Simulation summary

Compound; Symmetry; Case; Method; Remark; Result
ordered In₀.₅Ga₀.₅As; -; As PKA, CuAu-ordered zinc blende, struck atom bonded to 2 Ga and 2 In, 144-atom supercell at 0 K, kick about 3° off [-1-1-1] and 2° off the nearest bond, aimed 0.1 Å wide of the In atom 2.6 Å ahead, single trajectory following a 11.9 eV recoil; RPBE on r2SCAN geometries; not checked against measurements; potential energy over the perfect crystal's (at the trajectory's highest frame) 8.69 eV
penetration of atomic hydrogen into the silicon-terminated (021) surface of ZrSi₂; -; axes c < a < b, 1.6 H atoms/nm², from its most stable site up to 2.58 Å deep to that 2.58 to 5.16 Å deep; BEEF-vdW on rescaled rev-vdW-DF2 geometries; not checked against measurements; overall barrier (without zero-point energy) 0.52 eV
wurtzite BeO; P63mc; Ga on Be's site, charge -1, no free-carrier scattering, 1e20 defects/cm³, averaged over directions; HSE06 (partly with r2SCAN force constants) + T-matrix and Boltzmann transport; "the same calculation in r2SCAN missed its lab check on dopants that give free carriers; the defect's scattering is probably a little low"; "lattice thermal conductivity at 300 K (free paths limited by boundaries to 20 nm) 38.0 W/(m K); lattice thermal conductivity at 300 K (free paths limited by boundaries to 100 nm) 69.1 W/(m K); lattice thermal conductivity at 300 K (free paths limited by boundaries to 1000 nm) 94.1 W/(m K)"
HfF4(-111); -; ligand transfer F* + Si(CH3)4 → CH3* + SiF(CH3)3, which hands CH3 to a top Hf atom (originally bonded to 6 F), 1.78 nm² cell; transition-state theory on ωB97M-V//r2SCAN+rVV10; r2SCAN+rVV10 missed its lab check on barriers; "log10 of the rate constant of crossing the barrier in s⁻¹ (from the adsorbed state, 150 °C) -3.3; log10 of the rate constant of crossing the barrier in s⁻¹ (from the adsorbed state, 250 °C) -0.4; log10 of the rate constant of crossing the barrier in s⁻¹ (from the adsorbed state, 350 °C) 1.7"
ordered In₀.₇₅Al₀.₂₅As; P-43m; interstitial Ar (Arᵢ), chemically ordered alloy; DD-RSH-CAM; -; distance from the Ar atom to its nearest neighbour, In (charge +2) 2.81 Å
zincite (zinc oxide); -; Si–Li complex (Si_Zn–Li_Zn), charge +1, Cs symmetry, local vibrational mode: the 3rd highest of 8 found about its light atoms; PBEsol at r2SCAN's lattice; "its lab check passed, but had no case like this; further local modes may be missing"; harmonic wavenumber 790 cm-1
near-interface N-Ga3 dangling bond for Al₂SiO₅ on GaN(0001); -; 1.1 Å into the GaN from interface 2, the N face, (000-1), of GaN against Al2SiO5, total charge 0, reaction: N• + H2 → N-H + H; r2SCAN+rVV10; "one path at one site in one model; not checked against measurements"; reaction energy from separated reactants to separated products -0.17 eV
Ge(001)-(2×1):Cl surface, apart from the reacting sites; -; reaction SiHCl3(g) → SiCl3* + H* (dissociative adsorption) at the two atoms of one dimer (bare Ge and bare Ge), in-plane supercell area 2.56 nm²; HSE06-D3(BJ)//r2SCAN+rVV10; not checked against measurements; "adsorption energy before reaction (negative if bound) -0.82 eV; reaction energy (from the separated reactants to the product) -1.75 eV"
alpha-alumina; R-3c; O–Hf complex (Oᵢ–Hf_Al), minimum-energy configuration at every charge state; r2SCAN meta-GGA; not checked against measurements; "relaxation volume (charge -1, Fermi level at the valence band top) 18.4 Å³; relaxation volume (charge -1, Fermi level at the conduction band bottom) 10.4 Å³; slope of the formation energy with tensile biaxial strain in the (001) plane (charge -1, Fermi level at the valence band top) -567 meV/%; slope of the formation energy with tensile strain under uniaxial stress along [100] (charge -1, Fermi level at the valence band top, minimum over orientations) -251 meV/%; slope of the formation energy with tensile strain under uniaxial stress along [100] (charge -1, Fermi level at the valence band top, maximum over orientations) -166 meV/%"
clean (111)A surface of GaAs with 2×2 reconstruction; -; "reaction Zn(CH3)2(g) → ZnCH3* + CH3* (dissociative adsorption; ZnCH3 goes to the As atom and CH3 to the Ga atom) at two bonded surface atoms (bare Ga and bare As), in-plane supercell area 1.66 nm²"; transition-state theory on ωB97M-V//r2SCAN+rVV10; "r2SCAN+rVV10 missed its lab check on barriers; a lower path may exist"; "log10 of the rate of crossing the barrier in s⁻¹ (from the gas at 1 Torr, per free site, 400 °C) 2.7; log10 of the rate of crossing the barrier in s⁻¹ (from the gas at 1 Torr, per free site, 550 °C) 2.5; log10 of the rate of crossing the barrier in s⁻¹ (from the gas at 1 Torr, per free site, 700 °C) 2.4; log10 of the rate constant of crossing the barrier in s⁻¹ (from the adsorbed state, 400 °C) 10.2; log10 of the rate constant of crossing the barrier in s⁻¹ (from the adsorbed state, 550 °C) 10.5; log10 of the rate constant of crossing the barrier in s⁻¹ (from the adsorbed state, 700 °C) 10.8"
rutile SnO2; P42/mnm; P on O's site, net spin 1 μB at charge +4 and 0 μB at charge +3; DD-r2SCAN; "it has rearranged away from the named sites; one charge is never the lowest (negative U); the same atoms are lower as another defect; an unsure charge correction"; "mass-weighted displacement ΔQ between the charge states (+4/+3) 1.87 amu^½ Å; largest displacement of an atom between the charge states (+4/+3) 0.11 Å"
wurtzite aluminum nitride; -; Zr–Ca complex (Zr_Al–Ca_Al), minimum-energy configuration at every charge state; r2SCAN meta-GGA; not checked against measurements; "relaxation volume (charge -1, Fermi level at the valence band top) 22.1 Å³; relaxation volume (charge -1, Fermi level at the conduction band bottom) 15.3 Å³; slope of the formation energy with tensile biaxial strain in the (001) plane (charge -1, Fermi level at the valence band top) -689 meV/%; slope of the formation energy with tensile strain under uniaxial stress along [100] (charge -1, Fermi level at the valence band top, minimum over orientations) -264 meV/%; slope of the formation energy with tensile strain under uniaxial stress along [100] (charge -1, Fermi level at the valence band top, maximum over orientations) -237 meV/%"
GB diffusion of Cl in the Σ5 (310)[001] symmetric tilt GB of fcc Rh; -; -; r2SCAN meta-GGA; this method missed its lab check; "migration barrier of the pair of substitutional Cl and a vacancy on Rh sites (along [001]) 1.48 eV; migration barrier of the pair of substitutional Cl and a vacancy on Rh sites (along [1-30]) 1.45 eV; migration barrier of the Cl interstitial or interstitialcy (along [1-30]) 1.05 eV"
bare monoclinic HfO₂(001) in a rearranged form; -; one impact of a neutral 25 eV Ar atom, θ = 0°, aim point 0.1 Å from the topmost Hf atom, impact parameters 1.72 Å to O at the top and 0.10 Å to Hf at 0.9 Å below the top, T = 0 K; r2SCAN molecular dynamics; "not checked against measurements; one trajectory, not a mean"; number of the slab's bonds left broken 0.00
amorphous In-Zn oxide (In:Zn = 2:1); -; "O atom (neighbours Zn at 1.92 Å (which has 3 O), Zn at 1.98 Å (4 O), In at 2.11 Å (5 O), In at 2.57 Å (5 O); 2.47 Å from the defect) at interstitial H (charge -1; as H on metal; nearest metals In at 1.7 Å, Zn at 1.8 Å, In at 2.1 Å, In at 3.3 Å and In at 3.4 Å)"; r2SCAN meta-GGA; "not checked against measurements; a learned potential made the glass; usually not the lowest form at this charge; without the cell's charged background, about 0.2 eV higher per unit of positive charge; with the core hole its sign may differ"; "initial-state O 1s binding-energy shift (relative to its element's mean in the defect-free film) -0.14 eV; initial-state O 1s binding-energy shift (relative to the same atom without the defect) -0.66 eV"
O interstitial near the amorphous Hf₀.₅Zr₀.₅O₂/amorphous SiO₂ interface; -; within amorphous Hf₀.₅Zr₀.₅O₂, 5.8 Å off interface 2, attached to 2 O in charge state q = +2, to 1 Hf and 2 Zr in charge state q = -2, electron chemical potential at the VBM of a-Hf₀.₅Zr₀.₅O₂, O₂ molecules as reference; r2SCAN meta-GGA; "one site in one model; the defect moves or rebonds away from this site; not converged with the cell's size; its depth differs with its charge; not checked against measurements"; formation energy (charge -2) 2.83 eV
inward diffusion of N at the Ru(10-11) surface; -; the most weakly bound atom of an adsorbed layer of 10.6 N atoms/nm² (7 per cell), with the others left on the surface, from its most stable site on the surface to that up to 2.15 Å deep; RPBE + harmonic transition-state theory on rescaled rev-vdW-DF2 geometries and vibrations; "not checked against measurements; metastable, as a structure with two adatoms bonded lies lower; the highest saddle may be that of a move along the surface"; "log10 of the rate constant in s⁻¹ (200 °C) -2.3; log10 of the rate constant in s⁻¹ (300 °C) 0.3; log10 of the rate constant in s⁻¹ (400 °C) 2.2"
beta-silicon carbide; -; C vacancy (V_C), net spin moment: 0 μB for charge +2, 1 μB for charge +1; HISS; "the carrier changes its orbital on the way; from an extrapolated curve; such barriers missed their lab check, and real ones can be far lower"; classical capture barrier from the configuration-coordinate curves (electron capture at charge +2) 0.00 eV
Ga₂O₃ with an amorphous structure; -; one N2 molecule, saddle-point configuration at one amorphous cell's bottleneck, nearest atom 1.81 Å from the bottleneck center in the gas-free matrix, minimum penetrant–matrix distance N–O 2.26 Å; r2SCAN+rVV10; "a learned potential made the glass; bonds of the glass change; for the intact gas, which may also react with the glass; the barrier is only a lower bound for its path"; "harmonic wavenumber of the guest with the glass held still (highest mode) 2400 cm-1; harmonic wavenumber of the guest with the glass held still (2nd highest mode) 420 cm-1; harmonic wavenumber of the guest with the glass held still (3rd highest mode) 350 cm-1; harmonic wavenumber of the guest with the glass held still (4th highest mode) 220 cm-1; harmonic wavenumber of the guest with the glass held still (5th highest mode) 180 cm-1"
H-terminated Si(100)-(2×1) (one H per dimer atom); -; "band of the antisymmetric stretch of H bonded to two B (the lower in wavenumber of 2 such; one mode per cell) at the reacting site after the step Si-H* + B2H6 → Si-B2H5* + H2, 1.2 nm² per periodic cell"; DFT (PBEsol); "not checked against measurements; the product may have lower forms"; infrared intensity (per cell, field normal to the surface) 36 km/mol
ordered Hf₀.₅Zr₀.₅O₂; Pc; La–Al complex (La_Hf–Al_Hf), polar orthorhombic phase, Hf and Zr in alternate (001) planes, charge -1, spin 1/2, about C1 symmetry, nucleus: La with 8 O at 2.21 to 2.95 Å, part of the defect, 2.6 Å from the atom with the most spin; HSE06 hybrid DFT; "this charge is never the stable one; the isotropic part lacks core polarization"; "principal ¹³⁹La hyperfine value (smallest in size) 19.7 MHz; principal ¹³⁹La hyperfine value (middle in size) 19.9 MHz; principal ¹³⁹La hyperfine value (largest in size) 67.8 MHz"
perovskite (BaZrO₃)_8 cell with 1 Ba missing and Ta occupying 2 of the Zr positions; -; lowest-energy arrangement found, stress-free, space group R-3m, pseudocubic axes with a ≤ b ≤ c, single domain at 0 K, clamped strain; DFT (PBEsol); the same calculation in r2SCAN+rVV10 missed its lab check; "mean static permittivity 67.7; static permittivity along a 67.7; static permittivity along b 67.7; static permittivity along c 67.7"
zirconium; P6₃/mmc; tensile loading in the [2-1-10] direction, uniaxial stress state; r2SCAN meta-GGA; -; lowest phonon frequency (over a small supercell's wavevectors without the translations, negative if imaginary, at 4.4% tensile strain) 0.65 THz
a-InGaZnO₄ at a low density of 5.53 g/cm³; -; "O atom (bonded to 3 In; 2.94 Å from the defect) at an O vacancy holding two H (charge 0; as two H on metals; the missing O was bonded to 3 In and 1 Ga; nearest metals Ga at 1.9 Å, In at 2.3 Å, In at 2.4 Å, In at 2.8 Å and Zn at 3.3 Å)"; HSE06 on r2SCAN geometries; "such values missed their lab check; a learned potential made the glass; includes a lasting rearrangement of the glass"; quadrupole coupling C_Q of ¹⁷O 5.81 MHz
F-43m ZnTe containing 5.6×10²⁰ cm⁻³ of Na_Zn defects (3.12% of Zn sites); -; without spin-orbit coupling, r2SCAN+rVV10 cell size and shape kept as before doping, periodically spaced neutral dopants; r2SCAN meta-GGA; not checked against measurements; Fermi level below the valence band edge (undoped host with as many holes in jellium) 0.160 eV
gaseous GeH2(NMe2)2; -; name: bis(dimethylamino)germane; binary-encounter-Bethe (BEB) theory on G0W0 levels//ωB97X-D3(BJ); not checked against measurements; electron energy at the peak of the ionization cross section 71 eV
clean Co(0001); -; "surface Co atom (bonded to 9 Co, and to Ga of the adsorbate; level with the adsorbate-free surface's top heavy atom; one of 3 alike) beside the adsorbed product of the step GaMe3 → GaMe2* + Me*, 1.19 nm⁻² coverage"; PBEsol ΔSCF on r2SCAN+rVV10 geometries; "its lab check passed, but had no case like this; its calibration, in a metal, may not carry over; the product may have lower forms; about the mean of a spin-split line"; core-level Co 2p3/2 binding energy (from the Fermi level, calibrated to one measured line) 778.23 eV
amorphous Ga-Zn-O with Ga:Zn = 1:5; -; "O atom (bonded to 4 Zn; 3.52 Å from the defect) at an O vacancy holding one H (charge -1; as H on metal; the missing O was bonded to 4 Zn; nearest metals Zn at 1.6 Å, Zn at 1.8 Å, Zn at 1.8 Å, Zn at 2.5 Å and Zn at 3.4 Å)"; HSE06 on r2SCAN geometries; "such values missed their lab check; a learned potential made the glass; metals trap two of the electrons, and in HSE06 such forms are almost never as stable as charge +1"; quadrupole coupling C_Q of ¹⁷O 2.47 MHz
amorphous In-Ga-Zn-O (In:Ga:Zn = 3:2:1); -; "O atom (bonded to 1 In and 2 Ga; to 2 In and 2 Ga without the defect; 2.85 Å from the defect) at an O vacancy (charge +2; the missing O was bonded to 1 In, 1 Ga and 2 Zn; nearest metals Ga at 2.3 Å, Zn at 2.3 Å, Zn at 2.5 Å, In at 2.6 Å and Zn at 3.1 Å)"; HSE06 on r2SCAN geometries; "such values missed their lab check; a learned potential made the glass; the sign means little, as η is near 1"; quadrupole coupling C_Q of ¹⁷O 4.63 MHz
a shorted capacitor of wurtzite ZnO (0001) between Ti-ended TiN(111) electrodes; -; 8 cation planes thick, rock-salt TiN strained to fit the film, single domain, planes counted from the interface that the polarization points away from; r2SCAN+rVV10; "not checked against measurements; an interface reacted"; "out-of-plane polar cation-anion offset in cation plane 1 1.12 Å; out-of-plane polar cation-anion offset in cation plane 2 0.72 Å; out-of-plane polar cation-anion offset in cation plane 3 0.66 Å; out-of-plane polar cation-anion offset in cation plane 4 0.64 Å; out-of-plane polar cation-anion offset in cation plane 5 0.63 Å; out-of-plane polar cation-anion offset in cation plane 6 0.62 Å"
ferroelectric Pca2_1 Hf₀.₅Zr₀.₅O₂(001) film sandwiched between O-terminated IrO₂(100) electrodes under short-circuit conditions; -; 8 cation planes thick, ordered alloy, rutile IrO2 strained to fit the film, abrupt single-domain model, polarization counted from cubic fluorite, with 1 O added for each outermost cation at its top interface, at the bottom electrode; PBEsol with a finer k-mesh on r2SCAN+rVV10 geometries; "the same calculation in r2SCAN+rVV10 missed its lab check; carriers spilled into the film in r2SCAN+rVV10, so barriers and fields reflect a pinned band edge, not the interface; includes any change in the interface's bonding"; change in the electron barrier on polarization switching (pointing away from the electrode minus toward it) 1.72 eV
Ru(0001)/a-SiO₂/Ru(0001) stack with 1.1 extra O atoms per nm²; -; "Si atom (bonded to 3 O at 1.63 to 1.68 Å and 1 N at 1.65 Å; bonded to the added N; 4.6 Å into the amorphous SiO2 from the electrode's outer plane) at N on O's site (4.4 Å into the amorphous SiO2 from the electrode's outer plane) in a stack"; r2SCAN meta-GGA; one small model of the interface; "Bader charge of Si (ground state) 3.32 e; gain of electrons on the atom with a core hole (in the bands within about 1 eV of the Fermi level) -0.07"